{"compound": "CuAg2Ni3O6", "space_group": "C2/m", "method": "OFR2", "electronic density of states near the Fermi level (within about 0.4 eV) [states/eV per atom]": 0.379, "spin polarisation in the vicinity of the Fermi level [%]": 63.93, "highest spin magnetic moment among all atomic sites [μB]": 1.113}
{"compound": "AuCa2In4Ni", "space_group": "Amm2, #38", "method": "r2SCAN", "electronic density of states near the Fermi level (within about 0.4 eV) [states/eV per atom]": 0.384, "ω_max(Γ) of the simulation cell [1/cm]": 190.5, "ΔH_mix relative to CaNiIn2 (Cmcm) and CaAuIn2 (Cmcm) [meV/atom]": 6.141}
{"compound": "SiTi5", "space_group": "Cmmm, #65", "method": "PBEsol", "remark": "doubtful: it relaxed to a cell whose proportions differ from the given one's by over 8%", "electronic density of states near the Fermi level (within about 0.4 eV) [states/eV per atom]": 1.324}
{"compound": "Au5Sn", "space_group": "C2/m", "method": "WC", "electronic density of states near the Fermi level (within about 0.4 eV) [states/eV per atom]": 0.328}
{"compound": "ordered Au5Sn0.5Ge0.5", "space_group": "P-1, #2", "method": "vdW-DF-cx", "electronic density of states near the Fermi level (within about 0.4 eV) [states/eV per atom]": 0.324}
{"compound": "NbW", "space_group": "Imma, #74", "method": "PBEsol", "electronic density of states near the Fermi level (within about 0.4 eV) [states/eV per atom]": 0.692}
{"compound": "AlCu2Mg8Zn", "space_group": "P422, #89", "system": "[001] axis strained by +1%, remaining dimensions unchanged", "method": "LDA", "electronic density of states near the Fermi level (within about 0.4 eV) [states/eV per atom]": 0.368}
{"compound": "PtNiCu2", "space_group": "P4/mmm", "method": "PBEsol", "electronic density of states near the Fermi level (within about 0.4 eV) [states/eV per atom]": 1.381}
{"compound": "Pd3V", "space_group": "Pm-3m, #221", "method": "r2SCAN+rVV10", "electronic density of states near the Fermi level (within about 0.4 eV) [states/eV per atom]": 0.944, "spin polarisation in the vicinity of the Fermi level [%]": 62.21, "highest spin magnetic moment among all atomic sites [μB]": 1.627}
{"compound": "Zr3Co6Al2In", "space_group": "Immm", "method": "rVV10", "electronic density of states near the Fermi level (within about 0.4 eV) [states/eV per atom]": 0.551, "spin polarisation in the vicinity of the Fermi level [%]": 44.45, "highest spin magnetic moment among all atomic sites [μB]": 0.619}
{"compound": "MnO6Pd3", "space_group": "Cmmm, #65", "method": "r2SCAN+rVV10", "electronic density of states near the Fermi level (within about 0.4 eV) [states/eV per atom]": 0.337, "spin polarisation in the vicinity of the Fermi level [%]": -4.79, "highest spin magnetic moment among all atomic sites [μB]": 4.059}
{"compound": "Al2Ga4N4PSb", "space_group": "Cm, #8", "system": "(100) biaxial strain, ε = +3%", "method": "HSE06", "electronic density of states near the Fermi level (within about 0.4 eV) [states/eV per atom]": 0.054, "energy relative to the unstrained structure [meV/atom]": 24.35, "average in-plane stress (σxx + σyy)/2 (tensile > 0) [GPa]": 8.437}
{"compound": "ordered Pt5Si0.5Ge0.5", "space_group": "P-1, #2", "method": "r2SCAN", "electronic density of states near the Fermi level (within about 0.4 eV) [states/eV per atom]": 0.753}
{"compound": "GaN4Ti3", "space_group": "Pm-3m, #221", "method": "HSE06", "electronic density of states near the Fermi level (within about 0.4 eV) [states/eV per atom]": 0.313}
{"compound": "C3HfTi2", "space_group": "P-3m1, #164", "system": "at 15 gigapascals", "method": "WC", "electronic density of states near the Fermi level (within about 0.4 eV) [states/eV per atom]": 0.127}
{"compound": "Ir3NiRu2Sc6", "space_group": "C2/m, #12", "system": "ε_[010] = +1%, uniaxial", "method": "HSE06", "electronic density of states near the Fermi level (within about 0.4 eV) [states/eV per atom]": 0.275, "energy relative to the unstrained structure [meV/atom]": 1.216, "uniaxial stress σ (positive in tension) [GPa]": 2.349}
{"compound": "Nb3Cu2AuZn6", "space_group": "Cmmm", "method": "HSE06", "electronic density of states near the Fermi level (within about 0.4 eV) [states/eV per atom]": 0.320, "ΔH_mix relative to NbCuZn2 (P4/mmm) and NbAuZn2 (P4/mmm) [meV/atom]": -6.534}
{"compound": "Sc3CoNiPt", "space_group": "I4/mmm", "method": "PBEsol", "electronic density of states near the Fermi level (within about 0.4 eV) [states/eV per atom]": 0.628, "spin polarisation in the vicinity of the Fermi level [%]": 1.45, "ω_max(Γ) of the simulation cell [1/cm]": 291.9, "highest spin magnetic moment among all atomic sites [μB]": 0.587, "ΔH_mix relative to Sc3CoNi2 (P4/mmm) and Sc3CoPt2 (P4/mmm) [meV/atom]": -10.73}
{"compound": "Ba10LaSr", "space_group": "I4/mmm, #139", "method": "LDA+U", "electronic density of states near the Fermi level (within about 0.4 eV) [states/eV per atom]": 1.491}
{"compound": "Mo", "space_group": "Im-3m", "method": "HSE06", "electronic density of states near the Fermi level (within about 0.4 eV) [states/eV per atom]": 0.472}
{"compound": "AlGa2N2Sb", "space_group": "Cm, #8", "method": "PBEsol", "electronic density of states near the Fermi level (within about 0.4 eV) [states/eV per atom]": 0.192, "ω_max(Γ) of the simulation cell [1/cm]": 594.6}
{"compound": "RuPt2Al3", "space_group": "P4/mmm", "method": "HSE06", "electronic density of states near the Fermi level (within about 0.4 eV) [states/eV per atom]": 0.189, "ω_max(Γ) of the simulation cell [1/cm]": 425.1}
{"compound": "KTe2Zr", "space_group": "R3m, #160", "method": "r2SCAN", "electronic density of states near the Fermi level (within about 0.4 eV) [states/eV per atom]": 0.535}
{"compound": "IrMnRu2V2", "space_group": "I4/mmm, #139", "method": "MGGAC", "remark": "not the ground state", "electronic density of states near the Fermi level (within about 0.4 eV) [states/eV per atom]": 0.733, "spin polarisation in the vicinity of the Fermi level [%]": 45.72, "highest spin magnetic moment among all atomic sites [μB]": 3.878}
{"compound": "BaLaZn4", "space_group": "P6/mmm", "method": "r2SCAN+SOC", "electronic density of states near the Fermi level (within about 0.4 eV) [states/eV per atom]": 0.728}
{"compound": "Mg2NbPd3", "space_group": "P4/mmm, #123", "method": "HSE06", "electronic density of states near the Fermi level (within about 0.4 eV) [states/eV per atom]": 0.347}
{"compound": "HfN6Ta5", "space_group": "P-6m2, #187", "method": "r2SCAN+SOC", "electronic density of states near the Fermi level (within about 0.4 eV) [states/eV per atom]": 0.192}
{"compound": "Al3Cu3Hf3IrNi2", "space_group": "Imm2, #44", "method": "r2SCAN", "electronic density of states near the Fermi level (within about 0.4 eV) [states/eV per atom]": 0.448, "ω_max(Γ) of the simulation cell [1/cm]": 312.0, "ΔH_mix relative to HfIrCuAl (F-43m) and HfNiCuAl (F-43m) [meV/atom]": 6.331}
{"compound": "Mo3S4Te4Ti", "space_group": "P3m1, #156", "system": "ε_[11-20] = -0.5%, uniaxial", "method": "r2SCAN+D3(BJ)", "electronic density of states near the Fermi level (within about 0.4 eV) [states/eV per atom]": 0.328, "energy relative to the unstrained structure [meV/atom]": 0.150, "uniaxial stress σ (positive in tension) [GPa]": -0.505}
{"compound": "GaHfZnZr", "space_group": "F222, #22", "method": "HSE06", "electronic density of states near the Fermi level (within about 0.4 eV) [states/eV per atom]": 0.537}
{"compound": "Cu3HfS2Se2", "space_group": "Cmm2, #35", "method": "AM05", "electronic density of states near the Fermi level (within about 0.4 eV) [states/eV per atom]": 0.686, "ΔH_mix relative to HfCu3S4 (P-43m) and HfCu3Se4 (P-43m) [meV/atom]": -4.563}
{"compound": "HfSSe", "space_group": "P3m1", "system": "on the lattice of MoSSe", "method": "rVV10", "electronic density of states near the Fermi level (within about 0.4 eV) [states/eV per atom]": 0.524}